Computed values

PBE gives YMn2O4 (C2/c) (remark: not the ground state) a formation energy of -2.2 eV/atom.